Calculated properties

Formula; Space group; System; Functional; Remark; Work function [eV]
CoPtNi3; I4mm; (110) surface, 7.3 Å film; HISS; doubtful; 4.5
VIr2Zn; P4/mmm; (110) surface, 7.9 Å film; r2SCAN+SOC; -; 5.0
RhAuCu2(110) surface; P4/mmm; 7.8 Å thick layer; r2SCAN; -; 5.0
Sr2PdAuIn4(010) surface; Amm2; 9.1 Å thick layer; rev-vdW-DF2; -; 3.7
HfPt7(100) surface; I4/mmm; 3.9 Å thick layer; HSE06; -; 5.2
In4Sn; P4/nbm; (100) surface, 12.9 Å film; PBEsol; -; 4.1
HfSi; -; (001) thin film, thickness ≈ 8 Å, Ta substituted for the outermost Hf; PBEsol; -; 4.4
LaAg2Al2(100) surface; P4/nmm; 8.8 Å thick layer; r2SCAN; -; 3.8